At the LAK on r2SCAN geometries level, a Ga atom (bonded to 4 O; 3.97 Å from the defect) at interstitial H (charge +1; as a hydroxyl; nearest metals Ga at 2.4 Å, Ga at 2.4 Å, Ga at 2.6 Å, Ga at 2.9 Å and Ga at 2.9 Å) in amorphous Ga-Zn oxide (Ga:Zn = 2:1) (remark: such values missed their lab check; a learned potential made the glass; includes a lasting rearrangement of the glass) shows a ⁷¹Ga quadrupole coupling constant (C_Q) of -10.8 MHz. According to rev-vdW-DF2, Ru(MeCp)2 adsorbed on Ru(0001) precovered with 7.5 CO per nm² (in-plane cell area 1.59 nm²) (remark: this method missed its lab check on clean surfaces) has an adsorption energy E_ads (negative = bound) of -1.74 eV and an adsorption energy penalty vs. the clean surface (positive = weaker binding) of -0.45 eV. At the optB88-vdW//rev-vdW-DF2 level, the reaction Ru(acac)* → Ru* + acac* on Al/Ru-terminated RuAl(110) (acac: acetylacetonate) (remark: the same calculation in rev-vdW-DF2 missed its lab check) shows an activation barrier relative to the adsorbed reactant of 0.48 eV. According to LAK on r2SCAN geometries, a hydroxyl's O at an O vacancy holding two H (charge +2) in amorphous In-Ga-Zn-O (In:Ga:Zn = 1:3:6) (remark: such values missed their lab check; a learned potential made the glass; some sites aren't minima in HSE06; some sites include a lasting rearrangement of the glass) has a site-averaged magnitude of C_Q for ¹⁷O (8 sites) of 5.66 MHz, a smallest magnitude of C_Q = e²qQ/h for ¹⁷O among 8 sites of 4.61 MHz, a largest absolute ¹⁷O quadrupole coupling constant C_Q among 8 sites of 7.19 MHz and a SD (1σ) of abs(C_Q) for ¹⁷O over 8 sites of 0.94 MHz. At the TASK on r2SCAN+rVV10 geometries level, Zn-doped γ-InSe (space group R3m), 2% Zn on the In sublattice, 3.4×10²⁰ cm⁻³ (bulk layered crystal, periodic neutral dopants, site beside 3 Se and 1 In (lower half of its layer, along z), undoped r2SCAN+rVV10 lattice, site symmetry 3m, no SOC) (remark: the same calculation in HSE06 missed its lab check; another form is close in energy, and other methods may prefer it) shows an optical mass for E ∥ c in the rigid-band model of the undoped crystal at matched hole density of 0.238 m₀ and a Drude optical mass transverse to c for the rigid valence bands of the undoped host with the same number of holes of 1.33 m₀. At the DFT (PBEsol) level, diffusion of the Cu vacancy along the Σ5 (310)[001] symmetric tilt grain boundary in θ-CuAl2 (remark: not checked against measurements) shows a segregation energy relative to the same defect in bulk CuAl2 (negative = favourable) of -0.26 eV. At the DD-r2SCAN level, antisite N on the B sublattice (NB) in h-BN [P6_3/mmc, hexagonal] (net magnetization 0 μB (q = 0), 1 μB (q = -1)) (remark: a lower electronic state was found; the same atoms are lower as another defect; one vibration describes it poorly; from an extrapolated curve; such barriers missed their lab check, and real ones can be far lower) shows a height of the crossing point above the initial-state minimum in the configuration coordinate diagram, electron capture at q = 0 of 0.36 eV and a non-radiative electron-capture barrier by Marcus theory, starting from charge state 0 of 0.24 eV. At the PBEsol ΔSCF on r2SCAN+rVV10 geometries level, an S atom (in C2H5S; bonded to C, and to Al of the surface; accepting an H bond from O) of reacted EtSH (split into C2H5S (on Al) and H (on O)) on clean (1-102) face of Al2O3 in the alpha phase (adsorbed at an areal density of 0.82/nm²) (remark: its lab check passed, but had no case like this; other products may be lower) shows a S 2p3/2 BE (vs. E_vac of the adsorbate-free surface, one-point calibration to experiment) of 166.81 eV. At the harmonic transition-state theory on rev-vdW-DF2 level, the reaction HCOOH* → HCOO* + H* on Mo(110) precovered with 5.3 I per nm² (1.12 nm² cell) (remark: this method missed its lab check on clean surfaces' barriers; the layer rearranges into a higher form than its reference, and a lower one may exist; any barrier to entering the layer is left out) shows a log10 γ (reaction probability per gas-phase collision with the surface, no blocking by the layer, 300 °C) of 0.0. According to HSE06 on r2SCAN+rVV10 geometries, a free-standing (001) film of 6 cation layers cut from polar orthorhombic (Pca21) HfO2 (polar axis c, with 2 HCl taken up on each face per 26 Å² cell, faces named by its polarization as cut) (remark: not checked against measurements; the film left that phase as it relaxed, and what it became depends on the search) has a surface excess energy per unit area relative to the parent crystal and gaseous HCl at 0 K, averaged over both sides of -0.031 J/m2. According to r2SCAN meta-GGA, a Zn atom (bonded to 4 O; 3.89 Å from the defect) at an O vacancy (charge +2; the missing O was bonded to 3 In and 1 Zn; nearest metals In at 2.1 Å, In at 2.4 Å, In at 2.7 Å, Zn at 2.8 Å and Zn at 3.4 Å) in amorphous In-Ga-Zn-O (In:Ga:Zn = 2:1:3) (remark: not checked against measurements; a learned potential made the glass; includes a lasting rearrangement of the glass; without the cell's charged background, about 0.2 eV higher per unit of positive charge; with the core hole its sign may differ) has a Zn 1s BE shift (initial state only) vs. mean Zn BE of the defect-free film of -0.31 eV and an initial-state Zn 1s core-level shift (CLS) from the same atom's binding energy in the pristine structure of 0.10 eV. At the r2SCAN meta-GGA level, an O atom (bonded to 2 In and 1 Zn; 3.42 Å from the defect) at interstitial H (charge -1; as H on metal; nearest metals Zn at 1.7 Å, In at 2.0 Å, In at 2.8 Å, Zn at 3.1 Å and Ga at 3.4 Å) in amorphous In-Ga-Zn-O (In:Ga:Zn = 1:1:2) (remark: not checked against measurements; a learned potential made the glass; usually not the lowest form at this charge; without the cell's charged background, about 0.2 eV higher per unit of positive charge; with the core hole its sign may differ) shows an O 1s BE shift (initial state only) vs. mean O BE of the defect-free film of -0.43 eV and an initial-state O 1s core-level shift (CLS) from the same atom's binding energy in the pristine structure of 0.00 eV. At the RPBE//rev-vdW-DF2 level, SiH2I2 adsorbed on an IrSi(011) slab (axes b < a < c), Si-terminated and precovered with 5.1 F per nm² (in-plane cell area 1.57 nm²) (remark: the same calculation in rev-vdW-DF2 missed its lab check on clean surfaces; it may split as it lands) shows an adsorption energy E_ads (negative = bound) of 0.57 eV. According to HSE06 hybrid DFT, Hf on In's site next to Li on Zn's site in InGaZnO4 [P2/m] (Ga and Zn ordered in rows, charge +1, spin 1/2, on the In site with 6 O at a mean 2.19 Å, about C1 symmetry, nucleus: Zn with 4 O at 1.93 to 1.98 Å, 2.52 Å from the atom with the most spin) has a zinc-67 nuclear quadrupole coupling constant (NQCC) of -6.78 MHz, a quadrupolar asymmetry parameter ηQ of 0.48, a spin-up minus spin-down electron count in the atom's Voronoi cell of 0.007 electrons, a site-projected net spin of s character (PAW sphere) of -0.004 electrons, a p-projected spin magnetization within the atom's PAW sphere of -0.005 electrons and a d-orbital spin population in the atom's PAW sphere of 0.018 electrons. At the rev-vdW-DF2 level, gaseous Hg2(S2CNEt2)4 (derived from the crystal (space group P21/c, 2 formula units per primitive cell)) shows an electric dipole moment of 0.00 D and an average mercury–sulfur bond length of 2.639 angstrom. At the rev-vdW-DF2 level, the reaction CH3C(O)CHC(CH2)O* → CH3C(O)CHCCH2* + O* on Si-terminated PtSi(011) (axes b < a < c) precovered with 15.8 Si per nm² (in-plane cell area 1.58 nm²) (remark: not checked against measurements; the surface itself rearranges; the layer rearranges into a higher form than its reference, and a lower one may exist; the search may have missed a lower arrangement of the layer) shows a reaction energy at infinite separation of the adsorbed species of -0.75 eV.